Simulation summary

Formula  Case  Functional  Remark  Result
Ni solute at the (20-21)[1-210] symmetrical tilt grain boundary in hcp Ru  1 solute atom per 0.72 nm²  DFT (r2SCAN)  only its sign was checked against measurements; the host has moments that may be an artifact  solute-induced change in the work of separation per solute atom in the Rice-Wang model, lowest-energy site on either fracture surface (negative = embrittling) -0.35 eV; ΔW_sep (solute at its lowest-energy fracture-surface site) -0.08 J/m²
a free-standing (001) film of 6 cation layers cut from tetragonal (P42/nmc) HfO2  indexed on a 3.6 × 3.6 × 5.2 Å cell, with 2 H2O taken up on each face per 25 Å² cell  r2SCAN on r2SCAN+rVV10 geometries  not checked against measurements; the film left that phase as it relaxed, and what it became depends on the search  surface excess energy per unit area relative to the parent crystal and gaseous H2O at 0 K, averaged over both sides -0.529 J/m²; total energy referenced to the bulk monoclinic (P21/c) crystal and isolated H2O molecules at T = 0 K 7.5 meV per cation
CaF2(111)  reaction Ca* + 2 F* + 2 H2(g) → Ca vacancy + CaH2(g) + 2 HF(g) at a top Ca atom (originally bonded to 7 F), 1.52 nm^2 surface supercell  rev-vdW-DF2//r2SCAN+rVV10  r2SCAN+rVV10 missed its lab check on which materials etch  energy change of the overall reaction per etched atom 10.55 eV
amorphous InGaZnO4  Zn atom (bonded to 5 O; 3.20 Å from the defect) at an O vacancy holding one H (charge -1; as H on metal; the missing O was bonded to 2 In and 1 Zn; nearest metals In at 1.8 Å, In at 1.9 Å, Zn at 2.2 Å, Ga at 2.8 Å and Ga at 3.0 Å)  LAK on r2SCAN geometries  such values missed their lab check; a learned potential made the glass; the structure isn't a minimum in HSE06; it may ionize in a larger cell; metals trap two of the electrons, and in HSE06 such forms are almost never as stable as charge +1  ⁶⁷Zn quadrupole coupling constant (C_Q) 25.5 MHz